## Nb₃Al intermetallic (Pm3̄n, #223), free-standing 0.42 nm diameter [100] nanowire, 4 atoms per repeat, as AlNb3
PBEsol on rescaled r2SCAN geometries results
smearing-broadened DOS(E_F) for an in-gap Fermi level: 0.0019 states/(eV atom)

## HF-induced splitting of Si(OH)₃-OSi(OSiH₃)₃ (SiO₂ model cluster) at its Si–O bond with H₃O⁺ as co-reactant under aqueous conditions, 3 further explicit waters, etchant at 1 mol/L, its parts already together, an alternative to the lowest path found, associative path
ωB97M-V/SMD//B3LYP-D4 results
remark: this method missed its lab check
largest free energy barrier at 25 °C measured from the reactants or any preceding minimum: 62.3 kJ/mol

## third transition state in the aqueous oxidation of the Si-Si bond of Si(OH)3-Si(SiH3)(GeH3)2 (a cluster model of SiGe) by peracetic acid, 3 further explicit waters, etchant at 1 mol/L, multistep oxidation; at this point: Si-O forms, Si-Si breaks, O-O breaks and H transfer
ωB97M-V/SMD//B3LYP-D4 results
Si-Si Wiberg bond order (bond to the leaving group): 0.68
IAO charge on the central Si atom: 1.61 e
leaving-silicon IAO charge: -0.13 e

## amorphous Ga₂O₃, O atom (neighbours Ga at 1.76 Å (which has 4 O), Ga at 1.78 Å (4 O)), defect-free, quenched sample 5, 1 eV broadening, energy scale calibrated to ZnO's measured peak
r2SCAN with half a core hole results
remark: not checked against measurements; a learned potential made the glass
X-ray absorption cross-section σ at O K-edge peak 1 of 2: 1.14 Mb
O K-edge XAS intensity at the top of peak 2 of 2 (as a cross section): 0.62 Mb